First-principles data

PBEsol gives Hg₂PbS₄Zn [R3m] a CBM effective mass of 0.12 m₀.
r2SCAN+D3(BJ) gives Ag₂Nb₅O₁₆Ta [P1] a CBM effective mass of 1.68 m₀.
PBEsol predicts that BLiS₄Si [I-4] has a CBM effective mass of 0.50 m₀.
HSE06 predicts that Ag₂AlBO₄ [I-4] has a CBM effective mass of 0.40 m₀.
BLYP gives PbZnSeTe [P3m1] a CBM effective mass of 0.27 m₀.
PBEsol gives Ca8N4Se [F-43m] a CBM effective mass of 1.15 m₀.
HSE06 gives Ge₃Mg₄SiSr₄ [Pm] a CBM effective mass of 0.36 m₀.
HLE17 gives AsBe₂P₃Sn₂ [C2] a CBM effective mass of 0.38 m₀.
PBEsol predicts that Be₂GeP₄Sn [I-4] has a CBM effective mass of 0.33 m₀.
PBEsol gives I₄Na₂Pb [Cmmm] a CBM effective mass of 0.43 m₀.
SCAN+rVV10 predicts that AsCs₂Mg₄Na₂P₃ [I4mm] has a CBM effective mass of 0.22 m₀.
r2SCAN gives CaTeF6 [Fm-3m] a CBM effective mass of 1.16 m₀.
LDA gives CdO₃Zr [Pnma] a CBM effective mass of 0.36 m₀.
r2SCAN gives KRhSe2 [R3m] a CBM effective mass of 0.36 m₀.
r2SCAN predicts that Br₂HgI₂Li₂ [P1] has a CBM effective mass of 0.51 m₀.
r2SCAN predicts that AsBa₃Cl₃ [Pm-3m] (remark: doubtful: two programs disagree under PBEsol) has a CBM effective mass of 0.44 m₀.
r2SCAN gives Br₃CaCl₃SbTl [P1] a CBM effective mass of 1.10 m₀.
r2SCAN gives AsBa₃Br₃P₂Sr₃ [Cm] (remark: doubtful) a CBM effective mass of 0.48 m₀.
PBEsol predicts that HfO₈SiSn₂ [I-4m2] has a CBM effective mass of 0.31 m₀.
TASK gives CaMg₇SSeTe₆ [Pm] a CBM effective mass of 0.30 m₀.
HISS gives O₆PbRuTe [P312] a CBM effective mass of 1.70 m₀.
r2SCAN gives F₆MgSi [Fm-3m] a CBM effective mass of 0.58 m₀.
r2SCAN+D3(BJ) gives HfNa₂Rb₂Te₄ [C222] a CBM effective mass of 1.22 m₀.
LDA gives Br₆HfNa₂ [C2/m] a CBM effective mass of 1.43 m₀.